formula & system & functional & remark & result \\
\hline
polar orthorhombic (Pca21) ZrO2 with Ce on 6.25% of the cation sites & (001) film at +3% biaxial strain, one quasi-random Zr30Ce2O64 cell, uniform polarization reversal with oxygen crossing the cation planes, through Pbcm & LDA & not checked against measurements & switching barrier 125.9 meV per formula unit; energy of the reversed state relative to the start, with the dopants left in place -0.1 meV per formula unit; spontaneous polarization (half the charge switched along c) 71.0 μC/cm² \\
amorphous Ga2O3 & O atom (bonded to 3 Ga; 2.88 Å from the defect) at an O vacancy holding one H (charge +1; as H on metal; the missing O was bonded to 3 Ga; nearest metals Ga at 2.0 Å, Ga at 2.0 Å, Ga at 2.2 Å, Ga at 3.1 Å and Ga at 3.3 Å) & r2SCAN & not checked against measurements; a learned potential made the glass; without the cell's charged background, about 0.2 eV higher per unit of positive charge; with the core hole its sign may differ & initial-state O 1s binding-energy shift (relative to its element's mean in the defect-free film) -0.53 eV; initial-state O 1s binding-energy shift (relative to the same atom without the defect) 0.08 eV \\
atomic H on the Mo(100) surface & the most weakly bound atom of an adsorbed layer of 15.1 H atoms/nm² (12 per cell), with the others left on the surface, most stable site & rev-vdW-DF2 & - & largest displacement of a host atom (in the cell, from all its H atoms together) 0.29 Å; strain energy of the host lattice (in the cell, from all its H atoms together) 0.90 eV \\
surface reaction RuCl2(CO)3(ads) + AlH2(ads) → RuCl(CO)3(ads) + AlH2Cl(ads) on Ru(0001) & - & harmonic transition-state theory on r²SCAN+rVV10//rev-vdW-DF2 & the same calculation in rev-vdW-DF2 missed its lab check on barriers; a ligand is bound by another atom than usual; the barrier may be too low, as DFT didn't follow the whole path & log10 of the backward rate constant in s⁻¹ (300 °C, per site at unit coverages) -0.7 \\
a single Al adatom on Ta(110) under 1.5% of biaxial compression & - & transition-state theory on RPBE with r²SCAN+rVV10's prefactor & not checked against measurements & rate per path of hopping in the easiest direction (25 °C) 2.6e+07 s⁻¹; rate per path of hopping in the easiest direction (100 °C) 3e+08 s⁻¹; rate per path of hopping in the easiest direction (250 °C) 4.8e+09 s⁻¹; rate per path of hopping in the easiest direction (400 °C) 2.3e+10 s⁻¹ \\
slab model of the cubic ZrO2 (111) surface (Fm-3m, free-standing, 5 cation layers) & F substituted for O at 2 F per O, 2 O replaced per 45 Å² on each face & PBEsol on r²SCAN+rVV10 geometries & not checked against measurements & energy of the crystal that it was cut from relative to the bulk monoclinic (P21/c) phase 143.3 meV per cation \\
Si2H6* → SiH3SiH2* + H* step on Si-terminated t-MoSi2(112) at a C6H6 precoverage of 1.8 nm⁻² & surface cell area 1.65 nm² & RPBE//rev-vdW-DF2 & DFT didn't follow the whole path; the clean surface's cell may differ in width; it binds differently on the clean surface & energy of the transition state less that on the clean surface, both relative to the gas 0.13 eV \\
hydroxylated α-Al2O3(0001), with 15.3 bridging OH per nm² & O atom (in C4H10AlO4; bonded to C and Al; accepting 2 H bonds from O) of the adsorbed product of the step O-AlMe(OiPr)* + O3 → O-AlMe(OCMe2-OOOH)* (earlier: AlMe2(OiPr) monomer binds at O-H and loses Me as CH4), coverage 0.73 per nm² & HSE06 ΔSCF on r²SCAN+rVV10 geometries & not checked against measurements; the product may have lower forms & core-level O 1s binding-energy shift (relative to O bonded to C and Al in gaseous AlMe2(OiPr)) -1.52 eV \\
Si2Cl6 adsorbed on fluorinated bixbyite In2O3(111) with 3.4 bridging F per nm² & associative (non-dissociative) adsorption at 0.56 nm⁻² & r²SCAN+rVV10 & at best metastable, as a reacted form is lower in r2SCAN+rVV10; a bond of the surface opens & net Bader charge on the adsorbate 0.14 e; vacuum level shift on adsorption 0.34 eV \\
low-density a-InGaZnO4 (ρ = 5.24 g/cm³) & Ga atom (neighbours O at 1.84, 1.84 and 1.89 Å; nearest metal Zn at 2.83 Å; 1.85 Å from the defect) with the most spin in its sphere at an O vacancy holding one H (charge 0; as H on metal; the missing O was bonded to 2 In, 1 Ga and 1 Zn; nearest metals Zn at 1.7 Å, Ga at 1.9 Å, In at 2.3 Å, In at 2.6 Å and In at 3.9 Å) & r2SCAN & a learned potential made the glass; this form is never the stable one in HSE06 & net s spin on the atom (in its PAW sphere) 0.082 electrons; net p spin on the atom (in its PAW sphere) 0.091 electrons; net d spin on the atom (in its PAW sphere) 0.008 electrons \\
HfSiO4 (amorphous) & reaction Hf-O + CH3OH → Hf-OCH3 + H-O of one molecule with one Hf-O bond, a single typical 2.02 Å bond between the attacked Hf (bound to 6 O) and the leaving O (bound to 3 Hf, angles to the bond 113° and 147°) & r²SCAN on r²SCAN+rVV10 geometries & barely checked against measurements; a learned potential made the glass; other bonds change too; probably about 0.2 eV too low, to judge by coupled cluster on molecules; the search is unsure in glasses with a metal; includes the molecule's move from another atom, where it may react more easily; the attacked bond doesn't fully break & activation barrier (from the molecule's lowest state beside the bond) 0.79 eV \\
amorphous HfO2 on an amorphous InGaZnO4 substrate & Hf atom (bonded to 8 O at 1.99 to 2.49 Å; 2.0 Å from the defect's centre; 5.3 Å into the amorphous HfO2 from the interface) at an O vacancy (charge +2; 3.7 Å into the amorphous HfO2 from the interface) in a stack & PBEsol ΔSCF on HSE06 geometries & atoms' shifts narrowly missed their lab check; one small model of the interface; includes a wider rearrangement of the stack; the frozen core made Hf's shifts 21% too large in test molecules & core-level Hf 4f binding-energy shift (relative to the same atom without the defect) 0.61 eV; initial-state part of the Hf 4f shift (relative to the same atom without the defect) 0.66 eV; final-state (screening) part of the Hf 4f shift (relative to the same atom without the defect) -0.05 eV \\
In-Ga-Zn oxide (amorphous, 1:1:4 metal atomic ratio) & In atom (neighbours O at 2.10, 2.14, 2.15, 2.16 and 2.36 Å; nearest metal In at 3.23 Å; 3.93 Å from the defect) at an O vacancy with one H 3.6 Å away (charge 0; as H on metal; the missing O was bonded to 2 In and 2 Zn; the metals nearest to the vacant site are In at 1.9 Å, In at 2.2 Å, Zn at 2.3 Å, Zn at 2.5 Å and In at 3.5 Å) & r2SCAN & not checked against measurements; a learned potential made the glass; it may ionize in a larger cell; this method's Ga and In couplings were 30 to 70% too small in two measured radicals; the isotropic part lacks core polarization; this form is never the stable one in HSE06 & isotropic ¹¹⁵In hyperfine coupling 57.9 MHz; principal ¹¹⁵In hyperfine value (smallest in size) 56.5 MHz; principal ¹¹⁵In hyperfine value (middle in size) 56.8 MHz; principal ¹¹⁵In hyperfine value (largest in size) 60.5 MHz \\
bare GaAs(110) & F atom (bonded to Mo; one of 6 alike) of intact adsorbed MoF6, coverage 0.74 per nm² & r²SCAN on r²SCAN+rVV10 geometries & less sure, as electrons probably drifted into a level that the hole pulls down & Bader charge of F (with the core hole, counting its charge) -0.03 e; adsorbate's gain of Bader electrons with the core hole (which overstates the charge transfer) 0.35 \\
α-cristobalite SiO2(101) with 2.4 OSiMe3 and 2.4 OH per nm² & Cl atom (bonded to Sn; Cl-Sn 2.33 Å; one of 3 alike) of intact adsorbed SnCl4, coverage 0.61 per nm² & PBEsol ΔSCF on r²SCAN+rVV10 geometries & not checked against measurements; one of several forms of this termination & core-level Cl 2p3/2 binding-energy shift (relative to Cl bonded to Sn in gaseous SnCl4) -1.86 eV \\
NF3/r-SnO2(110) (clean) & associative (non-dissociative) adsorption at 0.78 nm⁻² & r²SCAN+rVV10 & at best metastable, as a reacted form is lower in r2SCAN+rVV10 & deformation energy of the surface 0.03 eV; deformation energy of the adsorbate 0.04 eV; interaction energy of the deformed adsorbate and surface -0.64 eV; nonlocal dispersion term of the adsorption energy -0.23 eV; zero-point energy change on adsorption 0.04 eV; highest harmonic wavenumber of the adsorbate 1087 cm-1 \\